DFT results

[rev-vdW-DF2] Ir adatom on a free-standing 1H-NbS2 monolayer with a V_S2 column vacancy (top and bottom S of the same column missing), at the energy maximum along the penetration reaction coordinate: distance of the atom from the monolayer mid-plane = 0.00 Å, q_Bader(Ir) = -0.88 e, distance of closest approach between Ir and Nb atoms = 2.37 Å, sheet distortion energy (E_dist) = 0.95 eV
[rev-vdW-DF2//r2SCAN+rVV10] bare tungsten(110), reaction [C4H10O3Si]H* + HfCl4 → [C4H10O3Si]HfCl3* + HCl at a full inhibitor layer of butyltrihydroxysilane (bound by Si(nBu)(OH)3 → SiC4H11O3* + ½ H2; 5.4 per nm²), less one molecule per cell,, A = 1.48 nm² per cell (remark: not checked against measurements; the reference layer relaxed to a lower form; the separated products may be too high): overall energy change of reaction from isolated reactants to isolated products = 0.48 eV
[PBEsol on r2SCAN+rVV10 geometries] wurtzite-phase AlN (0001) layer between two grounded Co (0001) contacts, 8 cation planes thick, hcp Co strained to fit the film, abrupt single-domain model (remark: the same calculation in r2SCAN+rVV10 missed its lab check; an electrode reconstructed; includes any change in the interface's bonding): n-type SBH difference between polarization states (away from minus toward the electrode) = -0.09 eV
[HSE06 on r2SCAN geometries] amorphous In-Zn oxide (In:Zn = 1:3), In atom (bonded to 5 O; 3.32 Å from the defect) at interstitial H (charge -1; as a hydroxyl; nearest metals Zn at 2.2 Å, Zn at 2.3 Å, Zn at 2.4 Å, Zn at 2.6 Å and In at 2.8 Å) (remark: such values missed their lab check, which had only other elements; a learned potential made the glass; it may ionize in a larger cell; metals trap two of the electrons, and in HSE06 such forms are almost never as stable as charge +1): indium-115 quadrupolar coupling C_Q = -107 MHz
[HSE06] corundum (aluminium oxide), point defect Ni_i, most stable configuration of each charge state (remark: the supercell may bias an open shell's anisotropy; not checked against measurements): (+2/+1) charge transition level above the VBM at -1.5% hydrostatic volume change = 4.454 eV, (+2/+1) charge transition level above the VBM at +1.5% hydrostatic volume change = 4.498 eV, Fermi level above EV at which the stable charge state changes between +2 and +1, with -2% biaxial strain in the (001) plane = 4.477 eV, Fermi level above EV at which the stable charge state changes between +2 and +1, with +2% biaxial strain in the (001) plane = 4.229 eV, ε(+2/+1) − E_VBM for the lowest-energy orientation under [100] uniaxial stress at -1% strain = 4.461 eV, ε(+2/+1) − E_VBM for the lowest-energy orientation under [100] uniaxial stress at +1% strain = 4.408 eV
[PBE0-D3(BJ)//ωB97X-D3(BJ)] gaseous MoOCl(OMe), name: chloro(methoxo)oxomolybdenum (remark: not checked against measurements): IE_v = 8.59 eV, IP_ad = 8.19 eV, electron affinity (vertical) = 1.24 eV, adiabatic electron affinity = 1.38 eV, VDE of the anion = 1.54 eV
[one-shot HSE06 on r2SCAN+rVV10 orbitals and geometries] free-standing (101) slab of tetragonal (P42/nmc) Hf0.5Zr0.5O2 with 6 cation layers, indexed on a 3.6 × 3.6 × 5.2 Å cell, Hf and Zr in alternate planes, bare, doped with 2 Gd for Hf and 1 O vacancy per 45 Å² cell, dopants in the second cation layer (remark: not checked against measurements; the k-mesh can miss a band edge; 4f levels left out): ionisation energy at the face closer to the dopants = 6.71 eV, E_vac − E_VBM at the far surface = 7.89 eV, dopant-side electron affinity = 1.54 eV, electron affinity (EA) at the face farther from the dopants = 2.72 eV, calculated E_gap (counting any surface states) = 5.17 eV
[LAK on r2SCAN geometries] amorphous InGaZnO4 (cooled at 3 K/ps), Zn atom (bonded to 4 O; 2.17 Å from the defect) at an O vacancy (charge +2; the missing O was bonded to 1 In, 1 Ga and 1 Zn; nearest metals Zn at 2.2 Å, Ga at 2.5 Å, In at 2.7 Å, Ga at 3.2 Å and In at 3.4 Å) (remark: such values missed their lab check; a learned potential made the glass): ⁶⁷Zn quadrupolar coupling constant C_Q = 42.1 MHz
[r2SCAN with HSE06 band edges] α-NbO2 in I41/a, S on O's site, on the 16f site with 3 Nb neighbours at a mean 2.04 Å, in the growth that favours it most, with chemical potentials relative to the elements of -1.34 eV for S and -3.52 eV for O (remark: a lower state may be missing; not converged with the cell's size; not checked against measurements): E_f(q = 0, EF = E_VBM) = 2.19 eV
[ωB97M-V without VV10//ωB97X-D3(BJ)] gaseous SnF2Br2, name: dibromodifluorotin (remark: not checked against measurements): rotationally averaged electronic polarisability in the static limit = 11.6 Å3
[harmonic transition-state theory on rev-vdW-DF2] CH3CH2O* → CH3CHO* + H* on Cu(111) (remark: this method missed its lab check on barriers): lg(k_fwd/s⁻¹) at 200 °C = 2.8, lg(k_fwd/s⁻¹) at 300 °C = 4.7, lg(k_fwd/s⁻¹) at 400 °C = 6.1, common logarithm of the rate constant of the back reaction in s⁻¹ per site, at 300 °C and unit coverages = 7.9
[LC-ωPBE-D3(BJ)/SMD//B3LYP-D4] aqueous reaction H3PO4 + Ga(OH)2(NHGa(OH)2(H2O))(H2O) → P(O)(OH)2(OGa(OH)2(H2O)) + Ga(OH)2(NH2)(H2O), purely implicit solvation in pure water, undissociated molecules at 1 M (remark: checked against only a few measurements): free-energy change ΔG from reactants to products at 25 °C = -48.8 kJ/mol